DFT results

| compound | space group | case | method | remark | result | observed |
|---|---|---|---|---|---|---|
| YZnPS | - | As_S center in a sheet, 1 out of 8 | r2SCAN+D3(BJ)-ATM | - | computed width of the largest electronic gap close to E_F 0.786 eV; computed HOMO-LUMO energy gap ΔE_HL 0.217 eV | - |
| CrTi2Te4 (110) | C2/m, #12 | slab thickness = 10.8 Å | DFT (r2SCAN) | doubtful | computed energy gap 0.00 eV | - |
| Fe2RhAu | P4/mmm | neutral Au vacancy, 32-atom cell | hybrid DFT (HSE06) | - | density of states N(E) averaged over approximately E_F ± 0.4 eV 0.413 states/eV per atom; spin polarization around the Fermi energy -53.64 %; net spin magnetization integrated over the cell 59.88 μ_B; largest single-site spin moment (m_max) 3.479 μ_B | - |
| CsCaSbBr6 (11-20) | P312, #149 | slab thickness = 7.3 Å | DFT (PBEsol) | - | EA 3.97 eV | - |
| Ag4Zn2Ga5 | C2/m | (001) surface, 6.3 Å film | PET-OMAD-S (machine-learned potential) | - | surface energy γ 0.85 J m⁻² | - |
| Ti4CuAl5 | P3m1, #156 | - | DFT (LDA) | - | density of states N(E) averaged over approximately E_F ± 0.4 eV 0.798 states/eV per atom | - |
| Co3CuS8 | R-3, #148 | Ni_Co center, 1 out of 6 | DFT (PBEsol) | - | unit-cell edge length a 7.766 Å; c 9.465 Å; average nearest-neighbor distance at the 6-coordinate dopant site 2.312 Å; relative change in mean atomic volume 1.140 % | - |
| MnFe2Ni3 (101) | P4/mmm, #123 | slab thickness = 7.2 Å | MEAM (force field) | - | surface energy γ 2.03 J m⁻² | - |
| Y3PtAl3Ge2 | P-62m | neutral Ge vacancy, 27-atom cell | DFT (r2SCAN) | - | average outward movement of the atoms coordinating the defect site -0.048 Å; largest displacement of a host atom 0.098 Å | - |
| hexagonal BiPO4 | P3121 | - | MGGAC | - | computed width of the largest electronic gap close to E_F 5.193 eV; computed HOMO-LUMO energy gap ΔE_HL 5.193 eV | BiPO4 (phase not stated): band gap = 4.2 eV (approximate value) |
| CdZnTe2 | R3m, #160 | Al_Zn center, 1 out of 7 | DFT (PBEsol) | - | computed width of the largest electronic gap close to E_F 0.657 eV; computed HOMO-LUMO energy gap ΔE_HL 0.000 eV | - |
| HfFeIrGa | F-43m, #216 | - | PET-OMat-S (machine-learned potential) | without LO-TO splitting | highest phonon wavenumber at q = 0 (without LO–TO splitting) 208 1/cm | - |